{"formula": "HfF4 + Zn(C2H5)2 → Hf(C2H5)F3 + Zn(C2H5)F (gas-phase ligand exchange)", "xc": "ωB97M-V//ωB97X-D3(BJ)", "remark": "not checked against measurements", "enthalpy of reaction at 298 K [kJ/mol]": 98.9, "Gibbs free energy of the products relative to the reactants at 100 °C and 1 bar [kJ/mol]": 91.7, "Gibbs free energy of the products relative to the reactants at 200 °C and 1 bar [kJ/mol]": 89.9, "Gibbs free energy of the products relative to the reactants at 300 °C and 1 bar [kJ/mol]": 88.1, "Gibbs free energy of the products relative to the reactants at 400 °C and 1 bar [kJ/mol]": 86.3}
{"formula": "vapor-phase oxidative addition (OA) step Ru(CO)4 + HI → RuHI(CO)4", "xc": "PBE0-D3(BJ)//ωB97X-D3(BJ)", "remark": "the same calculation in ωB97M-V missed its lab check on transition metals' reaction enthalpies", "enthalpy of reaction at 298 K [kJ/mol]": -172.2}
{"formula": "gas-phase reaction C6H5NH2 + cyclo[CH2SiH2CH2SiH2] → C6H5NHSiH2CH2SiH2CH3", "case": "second reactant: a molecular model of a carbosilane ring of two Si; surface modeled: a low-k organosilicate", "xc": "PBE0-D3(BJ)//ωB97X-D3(BJ)", "remark": "not checked against measurements", "enthalpy of reaction at 298 K [kJ/mol]": -138.4}
{"formula": "Ta(CH3)3Cl2 + BH3 → TaH(CH3)3Cl + BH2Cl (gas-phase ligand exchange)", "xc": "CCSD(T)//ωB97X-D3(BJ)", "remark": "not checked against measurements", "enthalpy of reaction at 298 K [kJ/mol]": 86.5}
{"formula": "the gas-phase ligand exchange InCl3 + Si2H6 → InHCl2 + SiH3SiH2Cl", "xc": "PW6B95-D3(BJ)//ωB97X-D3(BJ)", "remark": "not checked against measurements", "enthalpy of reaction at 298 K [kJ/mol]": 3.5}
{"formula": "gas-phase reaction SiI2(CH3)2 → C2H6 + SiI2", "xc": "CCSD(T)//PBE0-D3(BJ)", "remark": "not checked against measurements", "reaction enthalpy at 298 K [kJ/mol]": 199.8}
{"formula": "gas-phase reaction TiH(OtBu)3 → Ti(OtBu)2 + tBuOH", "xc": "ωB97M-V//PBE0-D3(BJ)", "remark": "not checked against measurements; unsure, as CCSD(T) disagrees", "reaction enthalpy at 298 K [kJ/mol]": 270.6, "reaction Gibbs energy, Δ_rG, at T = 298 K and p = 1 bar [kJ/mol]": 206, "reaction Gibbs energy, Δ_rG, at T = 500 K and p = 1 bar [kJ/mol]": 158, "reaction Gibbs energy, Δ_rG, at T = 700 K and p = 1 bar [kJ/mol]": 111}
{"formula": "the gas-phase ligand exchange In(CH3)3 + SiH2Cl2 → In(CH3)2Cl + SiH2ClCH3", "xc": "PW6B95-D3(BJ)//ωB97X-D3(BJ)", "remark": "not checked against measurements", "enthalpy of reaction at 298 K [kJ/mol]": -78.4}
{"formula": "the gas-phase reaction SnCl3(NEtMe) → SnHCl3 + MeN=CHMe", "xc": "CCSD(T)//PBE0-D3(BJ)", "remark": "not checked against measurements", "reaction enthalpy at 298 K [kJ/mol]": 84.7}
{"formula": "gas-phase reaction Sb(NEt2)3 + H2O → Sb(NEt2)2(OH) + HNEt2", "xc": "r²SCAN-D4//PBE0-D3(BJ)", "remark": "not checked against measurements", "reaction enthalpy at 298 K [kJ/mol]": -35.8}
{"formula": "the gas-phase reaction WOCl2 → WOCl + Cl", "xc": "ωB97M-V//PBE0-D3(BJ)", "remark": "a ground state's spin is unsure", "reaction enthalpy at 298 K [kJ/mol]": 451.6}
{"formula": "homogeneous gas reaction MoF6 + CH3 → MoF5 + CH3F (abstraction route)", "xc": "r²SCAN-D4//ωB97X-D3(BJ)", "remark": "the same calculation in ωB97M-V missed its lab check on transition metals' reaction enthalpies", "enthalpy of reaction at 298 K [kJ/mol]": -31.4}
{"formula": "gas-phase reaction ZrCl3(OMe) → ZrHCl3 + HCHO", "xc": "ωB97M-V//PBE0-D3(BJ)", "remark": "not checked against measurements", "reaction enthalpy at 298 K [kJ/mol]": 289.1, "reaction Gibbs energy, Δ_rG, at T = 298 K and p = 1 bar [kJ/mol]": 244, "reaction Gibbs energy, Δ_rG, at T = 500 K and p = 1 bar [kJ/mol]": 210, "reaction Gibbs energy, Δ_rG, at T = 700 K and p = 1 bar [kJ/mol]": 177}
{"formula": "gas-phase reaction Ba(OEt)2 → Ba(OH)(OEt) + C2H4", "xc": "ωB97M(2)//PBE0-D3(BJ)", "remark": "not checked against measurements", "reaction enthalpy at 298 K [kJ/mol]": 57.5}
{"formula": "gas-phase reaction Be(NMe2)2 → BeH(NMe2) + MeN=CH2", "xc": "ωB97M(2)//PBE0-D3(BJ)", "remark": "not checked against measurements", "reaction enthalpy at 298 K [kJ/mol]": 183.6}
{"formula": "the gas-phase reaction SiCl2(CH3)2 → SiCl2(CH2)(CH3) + H", "xc": "PBE0-D3(BJ)", "remark": "not checked against measurements", "reaction enthalpy at 298 K [kJ/mol]": 415.8, "ΔS at 298 K and 1 bar [J/(mol K)]": 137}
{"formula": "gas-phase reaction Ir(EtCp)(cod) → Ir(cyclo[C(CH2)CHCHCHCH])(cod) + CH3", "case": "cod: 1,5-cyclooctadiene", "xc": "PBE0-D3(BJ)", "remark": "not checked against measurements", "reaction enthalpy at 298 K [kJ/mol]": 327.0, "ΔS at 298 K and 1 bar [J/(mol K)]": 172}
{"formula": "gas-phase reaction W(OMe)6 + NH3 → W(NH2)(OMe)5 + MeOH", "xc": "ωB97M(2)//PBE0-D3(BJ)", "remark": "not checked against measurements", "reaction enthalpy at 298 K [kJ/mol]": 50.7}
{"formula": "gas-phase reaction NbBr4 → NbBr3 + Br", "xc": "rev-vdW-DF2//PBE0-D3(BJ)", "remark": "not checked against measurements", "reaction enthalpy at 298 K [kJ/mol]": 361.2}
{"formula": "gas-phase reaction TiHBr3 → TiBr2 + HBr", "xc": "ωB97M(2)//PBE0-D3(BJ)", "remark": "not checked against measurements", "reaction enthalpy at 298 K [kJ/mol]": 219.9}
{"formula": "the gas-phase reaction Hf(CH3O)(MeCp)2(CH3) + C6H5OH → Hf(OC6H5)(CH3O)(MeCp)2 + CH4", "case": "second reactant: a molecular model of a phenolic hydroxyl; surface modeled: an oxidised carbon mask, or a resist", "xc": "PW6B95-D3(BJ)//ωB97X-D3(BJ)", "remark": "not checked against measurements", "enthalpy of reaction at 298 K [kJ/mol]": -178.9}
{"formula": "the gas-phase ligand exchange BCl3 + AlH(CH3)2 → BHCl2 + Al(CH3)2Cl", "xc": "r²SCAN-D4//ωB97X-D3(BJ)", "remark": "not checked against measurements", "enthalpy of reaction at 298 K [kJ/mol]": -99.0}
{"formula": "TaF5 + TiCl4 → TaClF4 + TiCl3F (gas-phase ligand exchange)", "xc": "r²SCAN-D4//ωB97X-D3(BJ)", "remark": "not checked against measurements", "enthalpy of reaction at 298 K [kJ/mol]": 5.6}
{"formula": "gas-phase reaction Pd(iPr-amd)2 + H2O → Pd(OH)(iPr-amd) + HiPr-amd", "case": "iPr-amd: N,N'-diisopropylacetamidinato", "xc": "PBE0-D3(BJ)", "remark": "not checked against measurements", "reaction enthalpy at 298 K [kJ/mol]": 110.8, "reaction entropy change at 298 K, 1 bar [J/(mol K)]": 72}